DFT results

1. intermetallic FeCoPt4Ni3 in Cm: DFT-PBEsol enthalpy of formation -0.1 eV/atom
2. intermetallic LaPdAg2In4 in R-3m: DFT-PBEsol enthalpy of formation -0.3 eV/atom
3. Ag4PtCu3 in C2/m: PET-OMat-S (machine-learned potential) enthalpy of formation 0.1 eV/atom
4. PbSnO3 (lead tin oxide) in R-3: r²SCAN+rVV10 enthalpy of formation -1.7 eV/atom
5. Ni2CuGe4 in R-3m: DFT-PBEsol enthalpy of formation -0.2 eV/atom
6. ordered Li0.5Na0.5PbCl3 in R3: LAK (remark: doubtful: it includes the strain energy of another functional's geometry) enthalpy of formation -1.8 eV/atom
7. ordered Bi2S0.5TeSe1.5 in Cm: rev-vdW-DF2 enthalpy of formation -0.3 eV/atom
8. Mo3S2Se4 in Cm, nanosheet, 1-layer-thick film: rVV10 enthalpy of formation -0.6 eV/atom